[dielectric-dependent range-separated hybrid r2SCAN] interstitial aluminum within the layer of free-standing single-layer 2H-WS₂ (remark: a further charge may be stable): favored charge state with the Fermi energy at the gap centre = 0.00 e, highest thermodynamically stable charge state = 0.00 e, most negative thermodynamically stable charge = -1 e
[r2SCAN+rVV10] single Mn atom on unsupported pristine trigonal-prismatic (1H) monolayer WSe₂ at 6% equibiaxial tensile strain, at its adsorption site: q_Bader(Mn) = 0.72 e, distance of closest approach between Mn and Se atoms = 2.66 Å, distance of closest approach between Mn and W atoms = 3.23 Å
[DFT-HSE06] 2H-AlN, Si–Zr defect pair (Si_Al–Zr_Al), ground-state structure at each charge state q (remark: not checked against measurements): (+1/0) charge transition level above the VBM = 4.71 eV, pressure coefficient of the energy separation from the VBM up to the (+1/0) level = 6 meV/GPa, pressure coefficient of E_C − ε(+1/0) = 37 meV/GPa
[r2SCAN+rVV10] NH₂/NH-terminated β-Si₃N₄(0001) (6.0 and 6.0 nm⁻², respectively), etch step (*N)SiF3 + HF(g) → *NH + SiF4(g) (HF breaking the last Si-N back bond; once the site has reacted with 2 HF; the site also has a dative bond), 1.50 nm² slab cell (remark: this method missed its lab check on barriers; a higher saddle may lie on the way; other bonds change too; the reference surface relaxed to a lower form; the saddle covers only a later part of the step): reaction barrier with respect to the adsorbed reactant = 0.94 eV, saddle-point energy relative to the separated reactants = 0.09 eV, E_a,overall (largest rise from any state to a later one, incl. desorption) = 0.94 eV